DFT-r2SCAN predicts that FeTaTeSe2 [Pm] (remark: not the ground state) has a net magnetic moment of 0.59 μB/atom. DFT-PBEsol gives L12 Fe3Ge (uniaxial strain ε = -2% along [111]) a net magnetic moment of 1.55 μB/atom. In experiments on unstrained Fe3Ge (cubic L1_2 (ε1), Pm-3m), the saturation moment per atom is 1.65 μB (0 K). DFT-PBEsol predicts that Ba2CrTaO6 [Fm-3m] (remark: not the ground state) has a net magnetic moment of 0.30 μB/atom. DFT-HSE06 gives MoTeS4 [P2/m] a net magnetic moment of 0.33 μB/atom. DFT (LDA) predicts that Mn3CrAl2B4 [Cm] has a net magnetic moment of 0.00 μB/atom. rMS-RPBEl gives ZrTiFeAl3 [R3m] a net magnetic moment of 0.21 μB/atom. DFT-r2SCAN gives Sc3Zr2TiCo6 [Cmmm] (remark: doubtful) a net magnetic moment of 0.29 μB/atom. DFT-PBEsol gives NbRhCoNi3 [R3m] (remark: not the ground state) a net magnetic moment of 0.29 μB/atom.